{"compound": "HfTaN", "space_group": "Pmn2_1, no. 31", "method": "rev-vdW-DF2", "atomic volume [A^3/atom]": 14}
{"compound": "PuCl3", "space_group": "P6_3/m, no. 176", "system": "(0001) in-plane biaxial strain of +4.5%, no out-of-plane cell relaxation", "method": "DFT-r2SCAN", "remark": "doubtful", "density of states within about 0.2 eV of the Fermi energy [states/eV per atom]": 1.263, "spin polarization ratio near the Fermi energy [%]": 100}
{"compound": "WSTe", "space_group": "P-3m1, no. 164", "method": "rVV10", "frequency of the lowest Γ-point optical mode (negative values denote imaginary frequencies) [cm^-1]": 19.36}
{"compound": "TaNbCN", "space_group": "P-3m1", "system": "on the lattice of TaMoCN", "method": "rSCAN", "density of states within about 0.2 eV of the Fermi energy [states/eV per atom]": 0.473}